When Au2ZnGeS4 [No. 121] is calculated with PET-MAD-S 1.6 (machine-learned potential), the energy of formation is -0.3 eV per atom. We ran LDA (VWN) on Fe5Co2PtNi2 [No. 123] (at 6 gigapascals) and found that its net moment is 1.9 μB per atom. We ran TPSS on Au3Ag2In2Sn2 [No. 44] ((100)-plane biaxial strain: -2.25%) and found that its computed band gap is 0.0 eV. When CdZn3S2Se2 [No. 35] ((100)-plane biaxial strain: +1.6%) is calculated with PBEsol+D3, the volume is 22 Å³ per atom. When a sheet of MgCl2 is calculated with DFT (PBEsol), the computed smallest direct gap is 6.048 eV. When W2ReO9 [No. 65] is calculated with DFT-LDA, the shear modulus (Hill average) is 135.7 GPa, the Young's modulus (Hill average) is 348.2 GPa, the Poisson's ratio (Hill average) is 0.283, the longitudinal speed of sound in a polycrystal is 7.875 km/s, the transverse speed of sound in a polycrystal is 4.332 km/s and the elastic Debye temperature is 605.9 K. We ran optB86b-vdW on CaPdCoAs2 [No. 115] and found that its net moment is 0.0 μB per atom. When InTe [I4/mcm] is calculated with MACE-MPA-0 (machine-learned potential) (remark: without LO-TO splitting), the top optical phonon is 179 cm⁻¹. We ran PET-MAD-S 1.6 (machine-learned potential) on Sn2Ge2STe3 [No. 8] ((010)-plane biaxial strain: +1%) and found that its volume is 29 Å³ per atom. We ran SevenNet-0+D3(BJ) (machine-learned potential) on RbLiMn3O6 [No. 5] and found that its lowest optical phonon at the zone centre (negative if imaginary) is -149.9 cm⁻¹. When Nb3Mo3CoAg [No. 146] is calculated with r2SCAN meta-GGA, the net moment is 0.3 μB per atom. When Cd3HgZn2Te6 [No. 156] (at 4.5 gigapascals) is calculated with BLYP, the hole mass (harmonic mean over directions) is 0.188 m_e.